Simulation summary

amorphous SiB10N9 (3.477 g/cc) | DFT (r2SCAN) (remark: a learned potential made the glass) | static relative permittivity: 11.4
amorphous SiON (40.4 at.% Si, 17.3 at.% O and 42.3 at.% N) | DFT (r2SCAN) (remark: a learned potential made the glass) | static relative permittivity: 7.38
amorphous AlSiON (28.2 at.% Al, 12.1 at.% Si, 45.9 at.% O and 13.7 at.% N) | DFT (r2SCAN) (remark: a learned potential made the glass) | static relative permittivity: 8.29
amorphous Si80B20 oxynitride with 70% N | DFT (r2SCAN) (remark: a learned potential made the glass) | static relative permittivity: 7.15
amorphous As41Ge27Te32 | DFT (r2SCAN) (remark: a learned potential made the glass) | static relative permittivity: 20.7
amorphous lanthanum zirconium oxide (La0.54Zr0.46O1.73) | DFT (r2SCAN) (remark: a learned potential made the glass) | static relative permittivity: 26.1
amorphous HfLuON (24.6 at.% Hf, 16.4 at.% Lu, 29.5 at.% O and 29.5 at.% N) | DFT (r2SCAN) (remark: a learned potential made the glass) | static relative permittivity: 22.1
amorphous Te-Si (28 at.% Si, balance Te) | DFT (r2SCAN) (remark: a learned potential made the glass) | static relative permittivity: 10.6
amorphous H42Si24C23N11 at 2.406 g/cm³ | DFT (r2SCAN) (remark: a learned potential made the glass) | static relative permittivity: 7.10
amorphous zinc germanium indium oxide (Zn0.64Ge0.3In0.06O1.33) | DFT (r2SCAN) (remark: a learned potential made the glass) | static relative permittivity: 12.4
amorphous aluminum silicon zirconium oxide (Al0.67Si0.17Zr0.16O1.665) | DFT (r2SCAN) (remark: a learned potential made the glass) | static relative permittivity: 10.5
amorphous Si86Mg14 oxynitride with 20% N | DFT (r2SCAN) (remark: a learned potential made the glass) | static relative permittivity: 5.48
amorphous titanium lanthanum hafnium oxide (Ti0.5La0.44Hf0.06O1.78) | DFT (r2SCAN) (remark: a learned potential made the glass) | static relative permittivity: 23.6
amorphous SiAlON (20.1 at.% Si, 17.8 at.% Al, 52.8 at.% O and 9.3 at.% N) | DFT (r2SCAN) (remark: a learned potential made the glass) | static relative permittivity: 7.05
amorphous zinc silicon tungsten oxide (Zn0.55Si0.28W0.17O1.62) | DFT (r2SCAN) (remark: a learned potential made the glass) | static relative permittivity: 10.1
amorphous SiZrON (34 at.% Si, 5.1 at.% Zr, 26.2 at.% O and 34.7 at.% N) | DFT (r2SCAN) (remark: a learned potential made the glass) | static relative permittivity: 8.92
amorphous Si67Y25Al8 oxynitride with 25% N | DFT (r2SCAN) (remark: a learned potential made the glass) | static relative permittivity: 8.38
amorphous SiYAlON (21.8 at.% Si, 13.9 at.% Y, 1.9 at.% Al, 53.1 at.% O and 9.4 at.% N) | DFT (r2SCAN) (remark: a learned potential made the glass) | static relative permittivity: 9.53
amorphous Zr-Ti-O (cation ratio Zr:Ti = 51:49) | DFT (r2SCAN) (remark: a learned potential made the glass) | static relative permittivity: 25.5
amorphous SiLaON (28.5 at.% Si, 9 at.% La, 46.9 at.% O and 15.6 at.% N) | DFT (r2SCAN) (remark: a learned potential made the glass) | static relative permittivity: 10.9
amorphous Ge13S50Se37 | DFT (r2SCAN) (remark: a learned potential made the glass) | static relative permittivity: 6.22
amorphous hafnium tantalum oxide (Hf0.75Ta0.25O2.125) | DFT (r2SCAN) (remark: a learned potential made the glass) | static relative permittivity: 19.4
amorphous Zn72Ga21Si7 oxide | DFT (r2SCAN) (remark: a learned potential made the glass) | static relative permittivity: 11.0
amorphous lanthanum zirconium oxide (La0.64Zr0.36O1.68) | DFT (r2SCAN) (remark: a learned potential made the glass) | static relative permittivity: 27.0
amorphous hafnium titanium magnesium oxide (Hf0.57Ti0.23Mg0.2O1.8) | DFT (r2SCAN) (remark: a learned potential made the glass) | static relative permittivity: 18.9
amorphous Ta73W27 oxide | DFT (r2SCAN) (remark: a learned potential made the glass) | static relative permittivity: 17.3
amorphous silicon yttrium aluminum oxide (Si0.56Y0.3Al0.14O1.78) | DFT (r2SCAN) (remark: a learned potential made the glass) | static relative permittivity: 8.19
amorphous silicon boron oxide (Si0.88B0.12O1.94) | DFT (r2SCAN) (remark: a learned potential made the glass) | static relative permittivity: 3.53
amorphous P15S72Se13 | DFT (r2SCAN) (remark: a learned potential made the glass) | static relative permittivity: 6.33
amorphous Se-Sb-Te (40 at.% Sb and 12 at.% Te, balance Se) | DFT (r2SCAN) (remark: a learned potential made the glass) | static relative permittivity: 36.0
amorphous Ge20Sn5Se75 | DFT (r2SCAN) (remark: a learned potential made the glass) | static relative permittivity: 8.92
amorphous SiON (35.8 at.% Si, 49.4 at.% O and 14.8 at.% N) | DFT (r2SCAN) (remark: a learned potential made the glass) | static relative permittivity: 4.55